Computed values

With r²SCAN + a Boltzmann size-effect model, we obtain for CaAg2 [No. 74] (J ⟂ [010] within the (100) surface plane, single crystal, Fuchs-Sondheimer-type diffuse surfaces with p = 0) (remark: not checked against measurements; its bulk resistivity comes from a calculation that missed its lab check) a 295 K resistivity of a 5 nm-thick film of 21.3 μΩ-cm, a 295 K resistivity of a 10 nm-thick film of 15.5 μΩ-cm and a 295 K resistivity of a 20 nm-thick film of 12.0 μΩ-cm. With r²SCAN + a Boltzmann size-effect model, we obtain for LiRh3 [No. 44] (J ⟂ [001] within the (110) surface plane, single crystal, Fuchs-Sondheimer-type diffuse surfaces with p = 0) (remark: not checked against measurements; its bulk resistivity comes from a calculation that missed its lab check) a 295 K resistivity of a 5 nm-thick film of 27.9 μΩ-cm, a 295 K resistivity of a 10 nm-thick film of 22.7 μΩ-cm and a 295 K resistivity of a 20 nm-thick film of 20.0 μΩ-cm.